Calculated properties

At the PBEsol ΔSCF on r2SCAN geometries level, a substitutional Se dopant complexed with O in an interstitial position in diamond cubic Si (charge +2, atom: Se with 4 Si at 2.43 to 2.53 Å and 1 O at 2.92 Å, part of the defect) (remark: such values missed their lab check, which had only other elements; one k-point can split like atoms by about 0.3 eV; less sure, as charge may have moved towards the hole) shows a core-level Se 3d binding-energy shift (relative to Se on Si's site at charge 0) of 1.13 eV. According to PBEsol ΔSCF on HSE06+D3(BJ) geometries, a Se atom (bonded to 3 W at 2.50 to 2.55 Å; 3.1 Å from the defect's centre; 1.7 Å into the monolayer WSe2 from the interface) at a Se vacancy (charge -1; spin moment 1 μB; 1.6 Å into the monolayer WSe2 from the interface) in a stack of a-HfO$_{2}$/1L-WSe$_{2}$ heterostructure (remark: atoms' shifts narrowly missed their lab check; one small model of the interface; the mean of any spin-split line) has a core-level Se 3d binding-energy shift (relative to the mean line inside the monolayer WSe2 without the defect) of -0.32 eV. According to HSE06 ΔSCF on r2SCAN geometries, a selenium–tungsten divacancy in 2H-WSe$_{2}$ (2H polytype, at the measured lattice, charge 0, atom: Se with 2 W at 2.49 to 2.50 Å and 1 Se at 3.14 Å, 2.6 Å from the defect) (remark: such values missed their lab check, which had only other elements) has a core-level Se 3d binding-energy shift (relative to the perfect crystal) of -0.97 eV. According to r2SCAN ΔSCF, Se on C's site in C (Fd-3m) (charge 0, atom: Se with 7 C at 1.83 to 2.38 Å, part of the defect) (remark: such values missed their lab check, which had only other elements) has a core-level Se 3d binding-energy shift (relative to Se on C's site at charge +2) of -4.84 eV, an initial-state part of the Se 3d shift (relative to Se on C's site at charge +2) of -4.56 eV and a final-state (screening) part of the Se 3d shift (relative to Se on C's site at charge +2) of -0.28 eV. At the HSE06 ΔSCF on r2SCAN geometries level, Se on O's site in bixbyite In2O3 (Ia-3) (charge +2, atom: Se with 1 O at 1.84 Å and 3 In at 2.45 to 2.69 Å, part of the defect) (remark: such values missed their lab check, which had only other elements) shows a core-level Se 3d binding-energy shift (relative to Se on O's site at charge 0) of 2.66 eV.